First-principles data

Formula  Symmetry  Case  Theory  Surface energy [J m⁻²]
NiVBaAs2  I-4m2  (100) face, 7.9 Å film  r2SCAN meta-GGA  1.0